formula & symmetry & method & remark & result \\
\hline
CsAsO$_{3}$ & P2$_{1}$/c & r²SCAN & - & distance to the next valence band 0.00 eV \\
Sc$_{3}$ZrO & Cm & r²SCAN & - & resistivity times mean free path along worst axis 66.5 ×10⁻¹⁶ Ω m² \\
CsYMo2O8 & P2/c & r2SCAN shifted to the HSE06 gap & - & refractive index at 589 nm (at 11° from c) 1.99; refractive index at 589 nm (along b) 2.01; refractive index at 589 nm (at 14° from a) 2.01 \\
Ca3Zn2Al4 & C2/m & r²SCAN & - & volume 22 Å³/atom \\
C$_{9}$H$_{10}$NO$_{9}$Sm & P-1 & r2SCAN+rVV10 shifted to the HSE06 gap & 4f levels left out & onset of direct absorption at 1 per μm 3.75 eV; calculated onset above band gap 0.02 eV; onset of direct absorption at 10 per μm 3.75 eV; direct absorption at 589 nm 0.00 per μm; efficiency of an ideal solar cell 0.5 μm thick by direct absorption 0.4 % \\
IrBi3 & #204 & r2SCAN+rVV10 & - & nearest neighbours (Ir–Bi) 2.72 Å \\
As$_{2}$Te$_{2}$S & R-3m & r2SCAN+rVV10 & - & hole mass (in the ab plane) 0.36 m_e; hole mass (along c) 0.39 m_e \\
Sr$_{5}$Si$_{2}$N$_{6}$ & C2/m & r²SCAN & - & elastic constant (C11) 144 GPa; elastic constant (C12) 41.6 GPa; elastic constant (C13) 80.0 GPa; elastic constant (C22) 141 GPa; elastic constant (C23) 53.2 GPa; elastic constant (C33) 158 GPa \\